DFT results

TiV2(110) slab in I4/mmm, 10.7 Å thick; HSEsol; WF 4.85 eV
Cr4SnS8 in F-43m, (001) surface, 10.0 Å film; LDA; WF 5.26 eV
Mo2GaC, (10-10) slab, about 8 Å thick, with aluminum in place of the outermost gallium; r2SCAN; WF 4.27 eV
MgGa2(0001) slab in P6_3/mmc, 10.2 Å thick; mBEEF; WF 4.53 eV
Pd3AuBi6Sb2 in R-3, (0001) surface, 7.9 Å film; HSE06 (remark: doubtful: the cells may differ in a second way, such as a distortion that only some of them made, so their differences needn't come from the stated change); WF 4.06 eV
HfVO4(001) slab in Pmmm, 10.0 Å thick; r2SCAN; WF 7.42 eV
Sc3NiAu2(10-10) slab in P-3m1, 12.1 Å thick; PBEsol; WF 3.41 eV
Zr5VRu4 in P4/mmm, (110) surface, 9.1 Å film; PBEsol (remark: doubtful); WF 4.17 eV
Ti3Mo2, (0001) film, about 9 Å thick ({111} on the underlying cubic axes), with Mn for the outermost Ti; r2SCAN; WF 4.56 eV
PdNiAu2Sn6(010) slab in P2_1/c, 6.4 Å thick; PBEsol; WF 4.23 eV
MgCu5(10-10) slab in R32, 6.5 Å thick; r²SCAN+rVV10; WF 3.97 eV
WAl, (001) film, about 12 Å thick ({100} on the underlying cubic axes); optB88-vdW; WF 3.78 eV
Hf2C(110) slab in Fd-3m, 8.1 Å thick; MS-PBEl; WF 3.24 eV
MgAg3ZnGa(100) slab in P2_1/m, 7.4 Å thick; PBEsol; WF 4.16 eV
AgIn5, (110) slab, thickness t ≈ 9 Å; r2SCAN; WF 4.03 eV
MoPt6Ni5, (001) slab, thickness ≈ 11 Å, indexed as {110} in the underlying tetragonal cell; r2SCAN (remark: doubtful); WF 5.11 eV
La3RhAu(100) slab in Cmcm, 8.2 Å thick; r2SCAN; WF 2.81 eV
CsCl-type LiTl(110) slab, 7.2 Å thick; mBEEF; WF 3.92 eV
WTi2O6, (10-10) slab, approximately 13 Å thick, indexed in the ordered unit cell, with Mo on the outermost Ti sites; MS0 (remark: doubtful); WF 3.23 eV
MnAl5 in P-62m, (10-10) surface, 4.0 Å film; PBEsol (remark: doubtful); WF 4.27 eV
In2AlN3(11-20) slab in P-3m1, 4.7 Å thick; LDA; WF 4.82 eV
Y3PtIn3Sn2, (10-10) slab, approximately 13 Å thick, indexed in the ordered unit cell, with Pb on the outermost Sn sites; HSE12s+SOC; WF 3.46 eV
In3Se4(010) slab in C2/m, 9.9 Å thick; HSE06; WF 4.61 eV
WMoSi2 in P4mm, (110) surface, 6.7 Å film; MS-PBEl; WF 4.40 eV
SrIr2Si2, (100) slab, approximately 8 Å thick, indexed in the ordered unit cell, with Ru on the outermost Ir sites; HISS; WF 3.59 eV
delafossite silver aluminate(10-10) slab in R-3m, 6.7 Å thick; r2SCAN; WF 5.42 eV
TaW2Mo(110) slab in F-43m, 9.0 Å thick; rev-vdW-DF2; WF 4.87 eV
Ti3Fe4Ga(110) slab in P4/mmm, 8.2 Å thick; SOGGA; WF 4.53 eV
Hf2NbMoC4(11-20) slab in R3m, 8.0 Å thick; HSE06; WF 3.65 eV
Pd8Al2Sb(100) slab in C2/m, 13.2 Å thick; optB88-vdW; WF 4.57 eV
PtPdAgB(11-20) slab in R3m, 7.7 Å thick; BLYP; WF 4.41 eV
Sc4SnBiN2(11-20) slab in P-6m2, 6.6 Å thick; r²SCAN+D3(BJ); WF 3.36 eV